| Crystal | Space group | System | Functional | Remark | Result |
|---|---|---|---|---|---|
| C in place of one Mo atom 0.6 Å below the Si-terminated Mo3Si(110) surface | - | C relaxes off the site | rev-vdW-DF2 | this method missed its lab check on pure metals | substitution energy (C taken from gaseous CH4 minus 2 H2, Mo returned to solid Mo) 3.86 eV; segregation energy (from the like site 4.1 Å deep, negative if this site is favored) -0.18 eV |
| gas-phase ion-pair formation e⁻ + W(NMe2) → W⁺ + NMe2⁻ + e⁻ | - | - | B2GP-PLYP-D3(BJ)//ωB97X-D3(BJ) | not checked against measurements | thermochemical threshold energy at 0 K 10.83 eV |
| Cl_O in amorphous In-Ga-Zn-O (In:Ga:Zn = 3:2:1) | - | at an O position whose bonds measured 1.86 and 1.95 Å to Ga and 2.15 Å to In before the defect was introduced | HSE06 | a learned potential made the glass; not checked against measurements; one site in one model; includes a lasting rearrangement of the glass | reaction energy of filling the O vacancy (negative if favourable) (from ½Cl2, charge 0 when empty and +1 when filled, Fermi level at the conduction band minimum) -2.98 eV; reaction energy of filling the O vacancy (negative if favourable) (from ½Cl2, charge +2 when empty and +1 when filled, Fermi level at the conduction band minimum) -2.35 eV |
| Ge(111) covered by 1 ML Cl (one per top Ge atom) | - | etch step (*Ge)2GeCl2 → the surface without it + GeCl2(g) (GeCl2 leaving; once the site has reacted with 1 HCl), lateral cell area of 1.25 nm² | rev-vdW-DF2//r2SCAN+rVV10 | r2SCAN+rVV10 missed its lab check on desorption; includes the strain of a crowded layer | reaction energy (to the separated products) 0.51 eV; desorption energy of the gaseous product 0.43 eV |
| Ce-doped polar orthorhombic ZrO2 (Pca2₁) with Ce on 6.25% of cation sites | - | biaxially strained (0%) (001) film, one Zr30Ce2O64 special quasi-random supercell, monodomain state, direction 1 the long axis and direction 3 the polar axis, with P measured from fluorite | GGA-PBEsol | not checked against measurements | elastic constant C11 352 GPa; elastic constant C22 370 GPa; elastic constant C33 359 GPa; elastic constant C23 128 GPa; elastic constant C13 114 GPa; elastic constant C12 145 GPa |
| gaseous Mo(NtBu)F2 | - | name: (tert-butylimido)difluoromolybdenum | B2GP-PLYP-D3(BJ)//ωB97X-D3(BJ) | the singlet is spin-contaminated, so the true gap may differ much | electronic energy of the singlet relative to the triplet 0.06 eV |
| antiperovskite La3AlN | - | structure optimized with r2SCAN | HSE06 + Boltzmann transport with a constant mean free path | not checked against measurements; without dispersion, so weakly bound layers or chains may lie too far apart | transverse orbital magnetoresistance Δρ/ρ (averaged over three axes, with field times mean free path at 100 T nm) 1.0 %; transverse orbital magnetoresistance Δρ/ρ (averaged over three axes, with field times mean free path at 1000 T nm) 19 %; longitudinal orbital magnetoresistance Δρ/ρ (averaged over three axes, with field times mean free path at 100 T nm) 0.33 %; longitudinal orbital magnetoresistance Δρ/ρ (averaged over three axes, with field times mean free path at 1000 T nm) 3.0 % |
| wurtzite AlN with Ca on 16.7% of the cation sites and Zr on 16.7% of the cation sites | - | (0001) film at -1% biaxial strain, one quasi-random Al32Ca8Zr8N48 cell | r2SCAN+rVV10 | not checked against measurements | longitudinal sound speed along c at open circuit 8.39 km/s |
| one Ta atom on free-standing monolayer 1H-WS2 with O in place of one S of the upper face | - | where it lands from below | r2SCAN+rVV10 | - | Bader charge of Ta 0.92 e; Hirshfeld moment of Ta 2.85 μB; net spin moment 5 μB; shortest Ta-S distance 2.39 Å; shortest Ta-W distance 3.06 Å |
| Al3Sc (scandium trialuminide) | Pm-3m | freestanding (100) thin film (t = 1.02 nm), thickness 5 atomic layers, two Al-terminated surfaces, plus an ordered top-side O adlayer, areal density 6 at./nm², T = 300 K, I ∥ [010] | r²SCAN | not checked against measurements | ballistic conductance per width (Fermi level shifted by -0.2 eV) 4.37 G₀/nm; ballistic conductance per width (Fermi level shifted by -0.1 eV) 4.86 G₀/nm; ballistic conductance per width (Fermi level shifted by +0.1 eV) 5.82 G₀/nm; ballistic conductance per width (Fermi level shifted by +0.2 eV) 5.77 G₀/nm |
| gas-phase reaction OCHNCO → NHCO + CO | - | - | r2SCAN-D4//PBE0-D3(BJ) | the same calculation in ωB97M-V missed its lab check on main-group barriers | activation enthalpy at 298 K (one step) 219.7 kJ/mol |
| the aqueous cleavage of the Si-N bond of Si(OH)3-N(SiH3)2 (a cluster model of silicon nitride) by HCl | - | 3 further explicit waters, etchant at 1 mol/L, its parts already together, direct path with no adduct | LC-ωPBE-D3(BJ)/SMD//B3LYP-D4 | this method missed its lab check; ωB97M-V's Si-N barriers are far below those from measured etch rates | Gibbs energy barrier at 25 °C (largest rise from the reactants or any minimum reached first) 59.7 kJ/mol; log10 of the Eyring rate per bond in s⁻¹ (25 °C, 1 mol/L of preassociated etchant) 2.3 |
| amorphous SiO2 surface at a coverage of 4.1 Si-CH3 groups per nm² | - | C atom (in CH3; bonded to 3 H, and to Si of the surface) of reacted InMe3 (split into C2H6In (on O) and CH3 (on Si)), adsorbed at an areal density of 0.69/nm² | PBEsol ΔSCF on r2SCAN+rVV10 geometries | not checked against measurements; one small patch, and a learned potential made the glass; other products may be lower | core-level C 1s binding-energy shift (relative to C bonded to 3 H and In in gaseous InMe3) 0.27 eV |
| SiC (polytype 3C, space group F-43m, dopant Sb, Si-site dopant occupancy 6.25%, concentration 3.0×10²¹ cm⁻³) | - | periodic charge-neutral doping, pristine r2SCAN lattice constants, SOC not included | TASK on r2SCAN geometries | the same calculation in HSE06 missed its lab check | calculated change in the band gap on doping (between the host-like band edges) -0.089 eV |
| NH2 on clean Al(111) | - | associative (non-dissociative) adsorption at 0.91 nm⁻² | RPBE | - | shortest bond from adsorbate N to surface Al 2.04 Å |
| NiAl(110) (clean surface) | - | surface Ni atom (bonded to 6 Al and 4 Ni, and to Ta of the adsorbate; 0.1 Å below the adsorbate-free surface's top heavy atom) beside intact adsorbed TaCl5, adsorbed at an areal density of 1.08/nm² | RPBE ΔSCF on r2SCAN+rVV10 geometries | its lab check passed, but had no case like this | core-level Ni 2p3/2 binding energy (from the Fermi level, calibrated to one measured line) 853.35 eV; core-level Ni 2p3/2 binding-energy shift (relative to the substrate's own line) 0.48 eV |
| Si (silicon) | Fd-3m | Cl interstitial at the Lomer dislocation, Burgers vector 1/2⟨110⟩, line along ⟨110⟩, glide plane (001), core structure: 5/7 ring, one defect per 15.4 Å of line | r²SCAN | the crystal between the cell's cores is strongly sheared | distance from Cl to its nearest atom (in the bulk, charge +1) 2.14 Å; Löwdin charge of Cl (in the bulk, charge +1) 0.00 e |
| amorphous In-Ga-Zn oxide (In:Ga:Zn = 1:2:1) | - | O atom (neighbours Ga at 1.84 Å (which has 4 O), Ga at 1.92 Å (4 O), Zn at 2.03 Å (4 O); 2.14 Å from the defect) at an O vacancy (charge 0; the missing O was bonded to 1 In, 2 Ga and 1 Zn; nearest metals Ga at 1.6 Å, In at 1.7 Å, Ga at 2.1 Å, Zn at 2.5 Å and Zn at 3.6 Å) | LAK on r2SCAN geometries | such values missed their lab check; a learned potential made the glass | quadrupole coupling C_Q of ¹⁷O 5.62 MHz; field-gradient asymmetry η 0.61 |
| low-density amorphous InGaZnO4 (4.75 g/cm³) | - | Zn atom (bonded to 4 O at 1.87 to 2.10 Å), quenched sample no. 2, free of defects | HSE06 on r2SCAN geometries | such values missed their lab check; a learned potential made the glass | quadrupole coupling C_Q of ⁶⁷Zn 20.1 MHz |
| 4H-silicon carbide | P6_3mc | C_i–H_i pair, 4H polytype, charge 0, spin 1/2, about Cs symmetry, nucleus: Si with 4 C at 1.81 to 1.89 Å, 2.59 Å from the atom with the most spin, mean of 2 alike | DD-PBE0 on HSE06 geometries | - | net spin on the atom (in its Voronoi cell) 0.033 electrons |
| NH2/NH-terminated amorphous Si3N4 (4.3 NH2/nm², 4.3 NH/nm²) | - | reaction [C2H3O2]* + Mo(CO)6 → [C2H3O2]Mo(CO)5* + CO at a full inhibitor layer of acetic acid (bound by AcOH + NH2* → C2H3O2* + NH3; 4.3 per nm²), lateral cell area: 1.16 nm² | r2SCAN+rVV10 | one patch of a glass that a learned potential made; the slab has a lower form | Bader charge of the reacting O atom at the transition state -1.24 e; Bader charge of the reacting Mo atom at the transition state 1.48 e; Bader charge of the reacting C atom at the transition state 1.13 e |
| the gas-phase reaction Cr(Me-amd)3 + H2O → Cr(OH)(Me-amd)2 + HMe-amd | - | Me-amd: N,N'-dimethylacetamidinato | r2SCAN-D4//PBE0-D3(BJ) | not checked against measurements; the saddle lies below the separated products; a lower saddle may have been missed; the barrier from the reactants' complex may be much higher | activation enthalpy at 298 K (one step, from separated reactants) 17.3 kJ/mol |
| polar orthorhombic (Pca21) Hf0.5Zr0.5O2 with Ga on 6.25% of the cation sites and compensating vacancies on 1.56% of the O sites | - | (001) film at +1% biaxial strain, one quasi-random Hf15Zr15Ga2O63 cell, uniform polarization reversal with the polar and spacer layers swapping roles | HSE06 on r2SCAN+rVV10 geometries | - | calculated band gap (at the transition state) 5.09 eV |
| gaseous CH2FO | - | name: fluoromethoxy radical | ωB97X-D3(BJ) | - | Hirshfeld charge on the F atom -0.14 e; Hirshfeld charge on the CH2 group 0.25 e; Hirshfeld charge on the O atom -0.11 e; Hirshfeld spin population on the F atom 0.00; Hirshfeld spin population on the CH2 group 0.21; Hirshfeld spin population on the O atom 0.79 |